Crystal, Symmetry, Case, Theory, Average nearest-neighbor distance ⟨dNN⟩ [Å], Mean distance d_avg of the 12 nearest atoms from the Ca site [Å]
Ca2MgRhO6, R-3, on the lattice of Sr2MgRhO6, DFT (r2SCAN), 2.035, 2.792